DFT results

With r2SCAN+rVV10, we obtain for ZrSn3O8 (space group Immm) (remark: doubtful: it includes the strain energy of another functional's geometry) an alloy formation enthalpy from the P42/mnm parent compounds SnO2 and ZrO2 of 22.08 meV atom⁻¹.

Calculations on Zr3SnO8 (space group Immm) with rigid-ion Morse (force field) yield an alloy formation enthalpy from the P42/mnm parent compounds SnO2 and ZrO2 of 2.310 meV atom⁻¹.